Q: What does r²SCAN give for the point defect Arᵢ in AuAl₂ [No. 225] (alternative low-energy site, Ar kicks out a host Al atom and occupies its site, coordinated by 4 Au and 7 Al, 0.39 Å from the nearest ideal Al position, with host Al displaced off-lattice)?
A: The nearest Ar–Au separation is 2.61 Å and the nearest Ar–Al separation is 2.95 Å.

Q: What does r2SCAN ΔSCF on r2SCAN+rVV10 geometries give for a surface Al atom (bonded to 3 O, and to C of the adsorbate; 0.1 Å below the adsorbate-free surface's top heavy atom) beside reacted InMe3 (split into C2H6In (on O) and CH3 (on Al)) on bare amorphous Al2O3 (coverage 0.90 per nm²) (remark: its lab check passed, but had no case like this; one small patch, and a learned potential made the glass; other products may be lower)?
A: The Al 2p3/2 core-level shift with respect to the substrate line is -0.94 eV, the Al 2p3/2 initial-state shift vs. the substrate line is -1.03 eV and the final-state term of ΔEB(Al 2p3/2) relative to the substrate peak is 0.09 eV.